low-cristobalite SiO2(101) (single-silanol coverage: 4.9 nm⁻²), band of the Si-O stretch of O bonded to Ru and Si (one mode per cell) at the reacting site after the step O-Ru(C5H5)(CO)2* + H2O → O-Ru(OH)(CO)2* + CpH (earlier: RuCpEt(CO)2 binds at O-H and loses Et as C2H6), lateral cell size 1.6 nm²; rev-vdW-DF2 (remark: the product may have lower forms); d_avg of the bonds involved in the stretching mode 1.611 angstrom
amorphous carbon-doped silicon oxide (SiCOH) with a methyl/Si molar ratio of unity (represented by Si22C22O33H66), reaction Si-O + H2S → Si-SH + H-O of one molecule with one Si-O bond, at a typical Si–O–Si linkage of 133°, breaking bond 1.63 Å, target Si bonded to 3 O and 1 C, leaving O to 2 Si; transition-state theory on r2SCAN+rVV10 (remark: not checked against measurements; the glass is a bond-switching model; rough, as the saddle's unstable mode wasn't resolved; no tunnelling or back reaction); common logarithm of the preexponential factor A in s⁻¹ (T = 900 °C, zero-point contribution included) 11.7
transition structure for the gas-phase insertion reaction between SiH2Cl2 and GeH2 to give GeH3SiHCl2, singlet-state reaction; ωB97X-D3(BJ); absolute value of the imaginary frequency 181 1/cm; Hirshfeld charge of the first reactant fragment 0.03 e
amorphous In-Ga-O with In:Ga = 3:1, O atom (bonded to 3 In; 3.08 Å from the defect) at interstitial H (charge -1; as H on metal; nearest metals In at 1.8 Å, In at 2.0 Å, Ga at 2.9 Å, In at 3.1 Å and In at 3.3 Å); HSE06 on r2SCAN geometries (remark: such values missed their lab check; a learned potential made the glass; usually not the lowest form at this charge); C_Q(¹⁷O) 5.52 MHz
CHCN* → CH* + CN* on Hf/N-terminated HfN(100); r2SCAN+rVV10//rev-vdW-DF2 (remark: the same calculation in rev-vdW-DF2 missed its lab check; the barrier may be too low, as DFT didn't follow the whole path); Ea from the adsorbed reactant 2.55 eV
Hf1 O4 Si1 in I41/amd, no. 141, interstitial Ti; DFT (r2SCAN) (remark: the spin is unsure; a lower state may be missing); m_loc(Ti), q = +2, PAW-sphere projection 1.38 Bohr magnetons; m_loc(Ti), q = -1, PAW-sphere projection 0.88 Bohr magnetons; m_loc(Ti), q = -2, PAW-sphere projection 1.53 Bohr magnetons
Al0.75Sc0.25N in the zinc blende structure with P on 4.17% of anion sites, zero stress, one Al36Sc12P2N46 special quasirandom structure (SQS); HSE06 on r2SCAN+rVV10 geometries (remark: not checked against measurements); valence band offset relative to the wurtzite phase (anion-aligned) 0.16 eV; ΔEc relative to wurtzite (anion-aligned) -0.47 eV
In-Ga-Zn oxide (amorphous, 3:1:2 metal atomic ratio), O atom (neighbours Zn at 1.98 Å (which has 4 O), Zn at 2.04 Å (4 O), In at 2.18 Å (5 O), In at 2.26 Å (5 O); 2.41 Å from the defect) at an O vacancy (charge +2; the missing O was bonded to 2 In and 1 Zn; nearest metals Zn at 2.2 Å, In at 2.6 Å, In at 2.6 Å, Zn at 2.9 Å and In at 3.1 Å); LAK ΔSCF on r2SCAN geometries (remark: not checked against measurements; a learned potential made the glass; without the cell's charged background, about 0.2 eV higher per unit of positive charge); O 1s core-level binding energy shift relative to the O average in the defect-free film 0.79 eV
amorphous In-Ga-O with In:Ga = 2:1, O atom (bonded to 3 In; 3.27 Å from the defect) at an O vacancy (charge 0; the missing O was bonded to 1 In and 2 Ga; nearest metals Ga at 1.7 Å, Ga at 2.0 Å, In at 2.4 Å, In at 2.9 Å and Ga at 3.7 Å); DFT (r2SCAN) (remark: such values missed their lab check; a learned potential made the glass; it may ionize in a larger cell); C_Q(¹⁷O) 5.62 MHz; quadrupolar asymmetry parameter ηQ 0.27
one Mo adatom at the A step of Zr(0001), the step with a square microfacet; transition-state theory on PBEsol (remark: the same calculation in r2SCAN+rVV10 missed its lab check on barriers; the prefactor is assumed, and may be tenfold off; only a scale, as the barrier is under 3 kT); single-path rate of adatom descent at the step via atomic exchange at 25 °C 2.3e+11 s⁻¹; single-path rate of adatom descent at the step via atomic exchange at 100 °C 4e+11 s⁻¹; single-path rate of adatom descent at the step via atomic exchange at 250 °C 7.7e+11 s⁻¹; single-path rate of adatom descent at the step via atomic exchange at 400 °C 1.1e+12 s⁻¹
Mo(110) with no preadsorbed species, band of the bend of CH bonded to two C and three Mo (mixed with the bend of CH bonded to two C, Mo and Pt; the 2nd highest in wavenumber of 4 such; one mode per cell) at the reacting site after the step Pt(MeCp)Me3 → Pt(MeCp)Me2* + Me*, lateral cell size 1.1 nm²; DFT-PBEsol (remark: such values missed their lab check in r2SCAN+rVV10; other bonds also changed, which the equation doesn't show; the product may have lower forms); band position (harmonic approximation) 1039 1/cm
gaseous InCl(NH2)2, name: diamidochloroindium; binary-encounter-Bethe (BEB) theory on G0W0 levels//ωB97X-D3(BJ) (remark: not checked against measurements); electron-impact TICS at 70 eV 13.3 Å²; electron-impact TICS at 100 eV 13.0 Å²; electron-impact TICS at 200 eV 10.6 Å²; electron-impact TICS at 500 eV 6.40 Å²; electron-impact TICS at 1000 eV 3.94 Å²
W interstitial in a-GeS2, total cell charge 0, mean over cells of the lowest-energy site; DFT (r2SCAN) (remark: a learned potential made the glass; the guest binds to a flaw of the glass in some cells); Bader charge on the W atom 1.81 e; total spin magnetic moment 0.0 Bohr magnetons
diamond (C), substitutional Nb, charge -1, spin 1, about Td symmetry, nucleus: C with 4 C at 1.49 to 1.56 Å, 2.59 Å from the atom with the most spin, mean of 12 alike; DD-PBE0 on HSE06 geometries; A_iso(¹³C) 28.3 MHz; ¹³C anisotropic hyperfine parameter b (A∥ = a + 2b) 1.18 MHz; spin density integrated over the atom's Voronoi cell 0.026 electrons
substitutional Na on the Zn site at the 180° domain wall lying in the (21-30) plane of wurtzite ZnO, IDB* model, kink interval 2½ cells, step mechanism: kink motion, charge: -1, wall area per defect: 89 Å²; LDA on r2SCAN+rVV10 geometries (remark: not checked against measurements; uncorrected for its images' field, which can attract the wall); domain-wall step barrier through the defect, easier direction 0.423 eV; migration barrier for the domain-wall step through the defect, harder direction 0.426 eV; overall migration barrier of the domain wall past the defect in the easier direction 0.646 eV; highest overall energy barrier for domain-wall motion past the defect in the harder direction 0.692 eV
Nb in Im-3m, no. 229, brittle cleavage parallel to the (211) crystallographic plane, bulk interplanar distance at the cut d = 1.35 Å; r2SCAN+rVV10 on r2SCAN geometries (remark: not checked against measurements; r2SCAN probably overstates the clean faces' magnetism); Griffith work of fracture after relaxation in a 1×1 in-plane cell (both fracture surfaces together) 5.59 J/m²; sum of the unrelaxed surface energies of the two cleavage faces (γ1 + γ2) 5.88 J/m²; maximum traction under rigid separation (estimated at the r2SCAN peak-traction opening) 29.0 GPa
SiC in P63mc, recoiling Si atom, 4H polytype, on one of the polytype's inequivalent sites, bonded to 4 C, 192-atom cell at 0 K, kicked about 3° off [000-1], 68° from pointing at a bonded neighbour, on a line that passes 0.2 Å from the C atom 3.1 Å ahead, one trajectory after a recoil of 42.8 eV; r2SCAN molecular dynamics; recoil atom kinetic energy after 413.72 fs 0.05 eV
transition state for diffusion of F into the Al-terminated γ-TiAl(110) surface, indices of the four-atom cell, the most weakly bound atom of an adsorbed layer of 4.4 F atoms/nm² (3 per cell), with the others left on the surface, between its most stable site up to 2.15 Å deep and that 2.15 to 5 Å deep; rev-vdW-DF2; signed vertical distance of F above the clean slab's top atoms -1.99 angstrom; d_min(F–Al) 1.83 angstrom; d_min(F–Ti) 2.00 angstrom; r(F···F) to the closest other F in the layer 5.43 angstrom; F Bader charge -0.98 e
(-111) facet of monoclinic HfO2 with an added HCl loading of 0.8 per nm² on the formerly bare surface, recoil ejection of Cl from the surface, primary knock-on atom Cl in the topmost position, 3 Cl–Hf bonds to the slab, directed along the normal toward vacuum, 1.31 nm² cell, 0 K; DFT (r2SCAN) (remark: not checked against measurements); unrelaxed binding energy of Cl (cost of removal as a neutral atom, all atoms fixed) 5.50 eV
a-InGaZnO4 with OH coverage of 6.9 nm⁻², C atom (in C12H33N4Zr; bonded to 2 H, N and C; one of 4 alike) of reacted Zr(NEtMe)4 (turned into C12H33N4Zr (with H from the slab, on Ga and O)), surface coverage 0.43 nm⁻²; HSE06 ΔSCF on r2SCAN+rVV10 geometries (remark: not checked against measurements; one small patch, and a learned potential made the glass; the surface is metastable, as it has a lower form; other products may be lower); C 1s core-electron binding-energy shift referenced to the C with 2 H, N and C neighbours in gas-phase TEMAZr -0.50 eV
β-Si3N4 in P63/m, B on Si's site next to C on N's site, on the N site with 3 Si neighbours at a mean 1.73 Å, net spin 1 μB at charge +1 and 0 μB at charge 0; hybrid DFT (HSE06); trap level Et − Ev (0/+) 1.16 eV; trap depth Ec − Et (0/+) 4.61 eV
gaseous La(OEt)3, name: triethoxolanthanum; PBE0-D3(BJ)//ωB97X-D3(BJ) (remark: not checked against measurements); vertical ionization energy 8.42 eV; adiabatic ionisation energy 7.92 eV; vertical electron affinity (VEA) 0.43 eV; adiabatic EA 0.51 eV; anion VDE 0.64 eV
AlN (0001) face with adsorbed fluorine (F/top-layer Al atomic ratio = 0.75), C atom (bonded to 3 H and C) of intact adsorbed acetic acid, surface coverage 1.00 nm⁻²; r2SCAN on r2SCAN+rVV10 geometries (remark: the slab has an unscreened polarization field; a bond of the surface opens); ground-state Bader charge of C 0.04 e; Bader charge on C in the core-hole state, including the charge of the hole -1.11 e; number of electrons gained by the adsorbate on core-hole formation from Bader analysis, which overestimates the charge transfer 0.13
an SnS-type monolayer of SnTe, at +2% strain along the zigzag axis with the other axis held, relaxed from a polar start; DFT (r2SCAN) (remark: not checked against measurements); armchair 2D stress σac (positive = tensile) 0.29 N/m; zigzag component of the 2D stress (tension taken as positive) 0.76 N/m